Bi2Te3-type In2Te3, Se dopant on a Te site (6-fold site), 1 out of 21 / SG4 (remark: doubtful: it includes the strain energy of another functional's geometry) / substitution energy: -0.2 eV
BaYb2NiO5, film with its surfaces parallel to the (100) planes, t ≈ 7 Å, outermost Ni atoms replaced with Mn / GGA-PBEsol / mean distance to the nearest neighbour: 2.110 Å / height between the outermost atoms: 6.205 Å / distance from a replaced site to the nearest atom of the rest of the film: 1.876 Å
Ag5Al3 (space group R3m), (11-20) surface, 5.8 Å film / HSE06 hybrid DFT (remark: doubtful: it includes the strain energy of another functional's geometry) / surface energy: 0.9 J/m²
SrMg6Al2 (space group P4/mmm, #123) / WC / density of states within about 0.4 eV of the Fermi level: 0.450 states/eV per atom
Ru2NiAg (space group Cmmm, #65) / HSEsol / density of states within about 0.4 eV of the Fermi level: 0.810 states/eV per atom
YAgS2 (11-20) surface (space group P3m1, #156), 10.0 Å thick layer / HSE06 hybrid DFT / calculated smallest direct gap: 3.216 eV
CdHg2Zn2Se5 (100) surface (space group Imm2, #44), 8.3 Å thick layer / HSE06 hybrid DFT / calculated smallest direct gap: 1.660 eV
ZrRuSi (space group Cc), neutral Si vacancy (next to 3 Ru and 6 Zr), 36-atom cell / vdW-DF3-opt1 / density of states within about 0.4 eV of the Fermi level: 0.511 states/eV per atom
SnO (space group Pca2_1, #29), 2D sheet, 1-layer slab / rev-vdW-DF2 / hole mass (harmonic mean over directions): 0.955 m_e
Ti4CuAl3 (space group P3m1), Ga substituting for Al (next to 9 Al and 3 Cu), 1 in 12 / GGA-PBEsol / density of states within about 0.4 eV of the Fermi level: 0.882 states/eV per atom
YAl3O6, (100) film, about 10 Å thick (on the ordered crystal's own axes), with In for the outermost Al / GGA-PBEsol (remark: doubtful: the cells may differ in a second way, such as a distortion that only some of them made, so their differences needn't come from the stated change) / ionization potential: 4.9 eV
Hf8Sn (space group I4/mmm), (100) surface, 14.2 Å film / r2SCAN meta-GGA / density of states within about 0.2 eV of the Fermi level: 0.999 states/eV per atom
Pd2PtF9 (space group P321) / PET-MAD-S 1.6 (machine-learned potential) (remark: doubtful: the cell and its end members may not have kept one structure) / energy of mixing from PdF3 and PtF3 in the P321 structure: -21.96 meV/atom
NbRhPt3 (001) surface (space group Cmcm, #63), 3.9 Å thick layer / r²SCAN+SOC / density of states within about 0.2 eV of the Fermi level: 0.893 states/eV per atom
ThCd2 (11-20) surface (space group P6/mmm, #191), 7.5 Å thick layer / HISS (remark: doubtful: it includes the strain energy of another functional's geometry) / surface energy: 1.1 J/m²
AgCu5 (010) surface (space group Amm2, #38), 7.9 Å thick layer / HSE06 hybrid DFT (remark: doubtful: it includes the strain energy of another functional's geometry) / surface energy: 1.3 J/m²
juangodoyite Na2CuC2O6 (space group P21/c) / DSH (remark: doubtful) / calculated widest gap near the Fermi level: 8.087 eV
MnFe3Co (space group Cm, #8) / GGA-PBEsol / bulk modulus: 214 GPa
HfTe5 (space group Cmcm), Sc substituting for Hf, 1 in 6 / rVV10 (remark: doubtful) / substitution energy: -0.4 eV
V2PdCu (space group P4/mmm, #123), neutral Cu vacancy defect, supercell size: 32 atoms / SCAN+rVV10 / density of states within about 0.4 eV of the Fermi level: 0.935 states/eV per atom
Zr3TaSe8 (space group C2/m), sheet, 2 layers / r²SCAN+D3(BJ) / work function: 5.1 eV
Ga3Al4N7 (space group C2/m), neutral Al vacancy (site 1 of 2), 42-atom cell / GGA-PBEsol (remark: doubtful) / net spin moment of the cell: 0.465 μB / largest spin moment on one atom: 0.038 μB
SrMgGe3 (space group Cmcm, #63) / GGA-PBEsol / lowest optical phonon at the zone centre (negative if imaginary): 17.30 cm⁻¹
Al3As2Sb (10-10) surface (space group P6_3mc, #186), 3.6 Å thick layer / GW (G0W0 from r²SCAN) / calculated smallest direct gap: 3.530 eV
Zr2Nb, film with its surfaces parallel to the (100) planes, t ≈ 8 Å, outermost Nb atoms replaced with V / r2SCAN meta-GGA / density of states within about 0.2 eV of the Fermi level: 1.391 states/eV per atom
HfGeO4 (space group I41/a), Re substituting for Hf, 1 in 10 / r2SCAN meta-GGA (remark: doubtful: two programs disagree under PBEsol) / substitution energy: 9.5 eV
beta-Sr2SiO4 / AM05 (remark: doubtful: it includes the strain energy of another functional's geometry) / formation energy: -3.2 eV per atom [experiment: formation enthalpy -2329 kJ/mol (monoclinic)]
4H(b)-TaSe2, Ge dopant on a Se site (site 1 of 2), 1 out of 24 / r²SCAN+rVV10 / density of states within about 0.4 eV of the Fermi level: 0.514 states/eV per atom
Y3Cu4Si2 (space group C2/m, #12), neutral Y vacancy defect (site 1 of 2), supercell size: 27 atoms / r2SCAN meta-GGA / density of states within about 0.4 eV of the Fermi level: 0.445 states/eV per atom
Rb2MgHF3, film with its surfaces parallel to the (100) planes, t_film ≈ 10 Å, surface ∥ parent {100}_tet, K replacing the outermost Rb / SOGGA / electron affinity: 0.8 eV
Cs2SnHgBr6 (space group Fm-3m), neutral Cs vacancy, 40-atom cell / r²SCAN+D3(BJ) / calculated gap between filled and empty levels: 0.000 eV
Ba3LaO4 (space group C2/m), (010) surface, 7.5 Å film / HSE06 hybrid DFT / density of states within about 0.2 eV of the Fermi level: 0.284 states/eV per atom